Computed values

amorphous InGaZnO₄ (a-InGaZnO₄), H atom (of a hydroxyl; nearest O at 0.975 and 1.80 Å; its O has Zn at 2.10 Å (which has 5 O), In at 2.12 Å (6 O), In at 2.25 Å (6 O)) at interstitial H (charge -1; as a hydroxyl; nearest metals Zn at 2.1 Å, Ga at 2.4 Å, In at 2.5 Å, Zn at 2.6 Å and Zn at 2.7 Å); HSE06 on r²SCAN geometries (remark: such values missed their lab check, which had only other elements; a learned potential made the glass; metals trap two of the electrons, and in HSE06 such forms are almost never as stable as charge +1; includes a lasting rearrangement of the glass); quadrupole coupling C_Q of ²H 0.249 MHz; field-gradient asymmetry η 0.11